Computed values

Tricarbonyl(trimethylenemethane)ruthenium adsorbed on a full inhibitor layer of butylsilane (bound by SiH3(nBu) → SiC4H11* + ½ H2; 5.6 per nm²), less one molecule per cell, on bare TiN(100) (1.78 nm² cell, gas at 10 Pa) was studied in transition-state theory on r2SCAN+rVV10 (remark: not checked against measurements; with estimated vibrations), where its log10 of the equilibrium fractional coverage by the intact molecule, ignoring reactions (250 °C) equals -9.4.

Within transition-state theory on ωB97M-V//r2SCAN+rVV10, MoO2Cl2 adsorbed on a full inhibitor layer of (dimethylamino)trimethylsilane (bound by SiMe3(NMe2) + F* → C2H6N* + SiC3H9F; 2.5 per nm²), less one molecule per cell, on amorphous HfO2 with 6.7 F per nm² (1.19 nm² cell) (remark: not checked against measurements; one patch of a glass that a learned potential made; the slab has a lower form; with estimated vibrations) is found to have a Arrhenius activation energy of molecular desorption (400 °C) of 1.26 eV, a log10 of the rate constant of molecular desorption in s⁻¹ (250 °C) of 5.9, a log10 of the rate constant of molecular desorption in s⁻¹ (400 °C) of 8.6 and a log10 of the rate constant of molecular desorption in s⁻¹ (550 °C) of 10.3.

Within r2SCAN+rVV10, HfCl4 adsorbed on a full inhibitor layer of butyltrihydroxysilane (bound by Si(nBu)(OH)3 → SiC4H11O3* + ½ H2; 5.1 per nm²), less one molecule per cell, on Ru (0001), bare (simulation cell cross-section 1.57 nm²) (remark: it binds more strongly between the inhibitors; the reference layer relaxed to a lower form) is found to have a shortest distance from the molecule's Hf to an inhibitor's H of 2.81 Å, a height of the precursor's Hf above the undisturbed layer's top heavy atom of 1.3 Å and a net Bader charge of the adsorbed molecule of 0.00 e.

Within optB88-vdW//r2SCAN+rVV10, tetrakis(dimethylamido)hafnium adsorbed on a full inhibitor layer of (dimethylamino)dimethyl(3,3,3-trifluoropropyl)silane (bound by SiMe2(C2H4CF3)(NMe2) → SiC6H13NF3* + CH3*; 1.3 per nm²) on W (110), bare (simulation cell cross-section 1.48 nm²) (remark: not checked against measurements; the inhibitors move aside, over an unknown barrier) is found to have a molecular adsorption energy (negative if bound) of -1.38 eV.

The reaction O-H* + Cu(hfac)2 → O-Cu(hfac)* + Hhfac (Cu(hfac)2 = bis(hexafluoroacetylacetonato)copper) at a full inhibitor layer of (dimethylamino)trimethylsilane (bound by SiMe3(NMe2) + H* → SiC3H9* + C2H7N; 2.8 per nm²), less one molecule per cell, on a-SiO₂ slab with 4.1 surface OH per nm² (lateral cell area 1.45 nm², under 10 Pa of gas) was studied in transition-state theory on ωB97M-V//r2SCAN+rVV10 (remark: not checked against measurements; an unconfirmed saddle; one patch of a glass that a learned potential made; the slab has a lower form; with estimated vibrations), where its log10 of the net rate per site in s⁻¹, ignoring competing reactions (150 °C) equals -5.5, its log10 of the net rate per site in s⁻¹, ignoring competing reactions (250 °C) equals -4.4 and its log10 of the net rate per site in s⁻¹, ignoring competing reactions (350 °C) equals -4.0.

Within r2SCAN+rVV10, the reaction Si-H* + HfCl4 → Si-HfCl3* + HCl on Si(100)-(2×1), with one NH2 and one H on each dimer, and every NH2 on the same side of the row (1.18 nm² cell) is found to have a length of the new Hf-Si bond in the product of 2.93 Å.

The reaction Ru(tmm)(CO)3 → Ru(tmm)(CO)2* + CO* (Ru(tmm)(CO)3 = tricarbonyl(trimethylenemethane)ruthenium) at a full inhibitor layer of acetylacetone (enol) (bound by Hacac → C5H7O2* + ½ H2; 2.7 per nm²), less one molecule per cell, on Cu (111), bare (lateral cell area 1.48 nm², under 10 Pa of gas) was studied in transition-state theory on rev-vdW-DF2//r2SCAN+rVV10 (remark: not checked against measurements; an unconfirmed saddle; the inhibitors move aside, over an unknown barrier; with estimated vibrations), where its log10 of the reverse rate constant in s⁻¹ (250 °C) equals 3.2 and its log10 of the forward rate per site in s⁻¹, ignoring the reverse reaction (250 °C) equals -1.6.

Within transition-state theory on optB88-vdW//r2SCAN+rVV10, the reaction [C5H4N]* + Hf(NMe2)4 → NMe2* + [C5H4N]Hf(NMe2)3* (Hf(NMe2)4 = tetrakis(dimethylamido)hafnium) at a full inhibitor layer of pyridine (bound by pyridine → C5H4N* + ½ H2; 4.2 per nm²) on Pt (111), bare (lateral cell area 1.67 nm², under 10 Pa of gas) (remark: not checked against measurements; from a constrained structure, not a true saddle; with estimated vibrations) is found to have a log10 of the rate constant of the reaction from the adsorbed state in s⁻¹ (250 °C) of -27.1.